Within GFN1-xTB (tight binding), SnGe3Si6 [I-4m2] (-1% uniaxial strain along [110]) (remark: doubtful: the gap is so narrow that the bands may be crossed or inverted) is found to have a calculated band-gap energy of 0.09 eV.
monoclinic Ga₃AlPN₃ [Pm] was studied in HSE, where its calculated band-gap energy equals 0.75 eV.